Task: estimate the r2SCAN result for Mg2RuSi2 [C2/m].
Answer: ρ_ph(300 K) along the best-conducting direction (r2SCAN, SOC-corrected where applicable) 23.63 micro-ohm cm

Q: What does r²SCAN+U give for SrFe2(SeO3)4 [P2/m]?
A: The bulk modulus B_0 is 54 GPa.

Q: What does r2SCAN give for SrPd2Bi2 [P2_1/m]?
A: The average volume per atom is 25.6 Å³/atom.

Q: What does r2SCAN give for NbO(AsO4) [Pnma]?
A: The average volume per atom is 15.8 Å³/atom.

Q: What does Boltzmann equation in PET-MAD, on a structure that the potential relaxed and DFT didn't give for ZrSnO3 [R-3] (temperature: 300)?
A: The mean phonon thermal conductivity κ_ph at 300 K for isotopically pure material (Boltzmann transport, machine-learned force field) is 6.83 W/(m K), the κ_C/(κ_P + κ_C) at 300 K (phonon BTE, ML potential) is 2.27 %, the four-phonon scattering fraction for heat-carrying phonons at 300 K (BTE, MLIP) is 3.8 % and the cutoff MFP giving half of the total lattice thermal conductivity at 300 K by the BTE with a machine-learned force field is 53.5 nm.

Task: estimate the r²SCAN, quasi-harmonic to first order result for D019 Ni3In.
Answer: mean linear thermal expansion coefficient at 300 K from r2SCAN 12.8 ×10⁻⁶ K⁻¹, linear thermal expansivity α averaged from 300 K to 1000 K using the r2SCAN meta-GGA 13.3 ×10⁻⁶ K⁻¹, average Grüneisen parameter at 300 K (r2SCAN) 1.98 and (∂P/∂T)_V at 300 K (r2SCAN) 6.20 MPa/K

Task: estimate the r2SCAN result for Mg6Cd3In [P2_1/m].
Answer: E_form -0.09 eV/atom

Q: What does HSE06 give for CsPt2S3 [R-3m]?
A: The calculated direct band gap is 2.27 eV, the volumetric mass density is 6.55 g/cm3 and the E_compound − E_competing phases is -46 meV/atom.

Q: What does r²SCAN+rVV10 give for Ca4YO(BO3)3 (yttrium calcium oxyborate) [Cm]?
A: The volumetric mass density is 3.33 g/cm3, the E_compound − E_competing phases is 5 meV/atom and the E_coh per atom is 6.63 eV/atom.
Experimentally, Ca4YO(BO3)3 (Cm) has a density of 3.269 g/cm³.

Q: What does r2SCAN give for L12 Zr3Al?
A: The electrical resistivity of a square nanowire 8 nm wide at 300 K (r2SCAN, with any SOC correction) is 54.6 micro-ohm cm, the electron momentum relaxation time at 300 K (Drude model) is 9.5 fs, the Ziman resistivity ρ_e-ph at T = 77 K (r²SCAN plus SOC correction, if any) is 5.72 micro-ohm cm, the plasma energy ħω_p (r2SCAN) is 3.75 eV, the temperature coefficient of the phonon-limited resistivity at 300 K (r2SCAN, with any spin-orbit correction) is 0.360 % per K and the ρ_max/ρ_min over directions (r2SCAN, SOC-corrected where applicable) is 1.00.

Q: What does r2SCAN give for the (111) surface of HoIn3 [Pm-3m]?
A: The workfunction is 4.03 eV.

Task: estimate the r2SCAN result for MoSi2-type Hf2Cu (107).
Answer: surface energy per unit area 2.09 J/m²

Q: What does HSE06, of the electrons alone, at long wavelengths give for TaNbO4 [C2/m]?
A: The n_max − n_min is 0.353 and the refractive index n is 2.524.

Q: What does r²SCAN, with independent particles give for Mg4NiBi [C2/c]?
A: The optical constant k of the film at 193 nm is 1.76 and the real part of the film's complex refractive index at 193 nm is 0.54.

Task: estimate the r2SCAN result for the (001) surface of Fe8Si [C2/m].
Answer: surface energy per unit area 2.61 J/m²

Q: What does r²SCAN+D4 give for ordered W0.875Mo0.125Se2 [P-6m2]?
A: The volumetric mass density is 8.78 g/cm3 and the E_compound − E_competing phases is 0 meV/atom.

Q: What does DD-r²SCANH with spin-orbit coupling give for Cu2ZnSiTe2Se2 [C2]?
A: The difference between the lowest direct and fundamental band gaps (E_dir − E_g) in DD-r2SCANH is 0.00 eV.

Q: What does r2SCAN give for the (210) surface of RbPO2F2 [Pnma]?
A: The surface energy per unit area is 0.13 J/m².

Q: What does r2SCAN give for Ba2PaO4 [Pbam] (remark: the magnetic order is undecided)?
A: The magnetic moment is 0.14 Bohr magnetons per atom.

Task: estimate the r2SCAN result for the (031) surface of Sc7Ir2Te2 [Imm2].
Answer: surface energy per unit area 0.98 J/m²

Q: What does an independent-particle absorption spectrum (r²SCAN, shifted to HSE06's gap) give for cubic potassium tantalate?
A: The calculated energy of the absorption threshold above the fundamental gap is 0.66 eV, the birefringence (λ = 589 nm) is 0.000 and the n at 589 nm is 2.18.
Experimentally, it has a refractive index of 2.24 (cubic perovskite, at 633 nm, 298 K).

Task: estimate the r2SCAN result for Mg2Pt [I4/mcm].
Answer: bulk modulus B_0 76 GPa

Q: What does r²SCAN+U give for V2(SO4)3 [P21/c]?
A: The rigidity modulus is 41 GPa and the E-modulus is 99 GPa.

Q: What does r2SCAN give for ordered Ga0.25Al0.75N (11-1) [Cm]?
A: The surface energy per unit area is 2.28 J/m².